Computed values

Crystal, Space group, System, Functional, Remark, Result, experiment
TiMo3Ge8, "Pm, No. 6", -, r²SCAN, doubtful: it includes the strain energy of another functional's geometry, formation energy -0.16 eV/atom, -
willemite-II Si3N4, "I-43d, No. 220", "B(Si) center, 1 in every 12 substituted", LDA, -, net spin moment of the cell 1.002 μB; largest spin moment on one atom 0.039 μB, -
Cs2Li2BrCl3, "P-4m2, No. 115", -, PBEsol, -, formation energy -1.90 eV/atom, -
In3PAs2, "I-4m2, No. 119", -, PET-OMat-S (machine-learned potential), -, volume 28.6 Å³/atom, -
SnSi2, "P3m1, No. 156", "neutral Si(Sn) center (site 2 of 4), Sn-rich case, periodic cell with 36 atoms", rSCAN, doubtful: it includes the strain energy of another functional's geometry, formation energy -0.51 eV, -
rutile TiO2, "P42/mnm, No. 136", -, AM05, -, calculated widest gap near the Fermi level 1.800 eV; calculated gap between filled and empty levels 1.800 eV, "band gap = 3.1 eV (rutile, bulk)"
Al4As3P, "Pm-3m, No. 221", -, GFN1-xTB (tight binding), -, volume 16.6 Å³/atom, -
1T-CrTe2, -, "2D form, layer count 1", RPBE, -, density of states within about 0.2 eV of the Fermi level 0.576 states/eV per atom; spin polarisation near the Fermi level 66.19 %; largest spin moment on one atom 2.553 μB, -
YAl3N4, "Cm, No. 8", "(010) surface, film thickness 4.9 Å", PBE, -, electron affinity 2.81 eV, -
Na5Li3O4, "P-43m, No. 215", -, PBE, -, electron effective mass 0.41 m_e, -
rock-salt YN, Fm-3m, "(001) surface, 7.4 Å film", WC, -, ionization potential 2.92 eV, -
AgO, P42/mmc, "neutral Ag vacancy, 32-atom cell", PBE, -, density of states within about 0.4 eV of the Fermi level 0.483 states/eV per atom, -
L21 ScCu2In, -, "(110) surface, film thickness 6.7 Å", PBEsol, -, work function 4.18 eV, -
PtAu, "R-3m, No. 166", -, PBEsol, -, volume 15.9 Å³/atom, -
Ba2Sr2HfNbTi2O12, P-4m2, -, PBEsol, -, density 6.461 g/cm³; mean distance to the nearest neighbour 2.137 Å; lattice constant a 5.685 Å; lattice constant c 8.023 Å; mean distance from Hf to its 6 nearest neighbours 2.053 Å; mean distance from Nb to its 6 nearest neighbours 1.986 Å, -
MgZn3O4, Cm, -, LDA, doubtful: it includes the strain energy of another functional's geometry, formation energy -1.92 eV/atom, -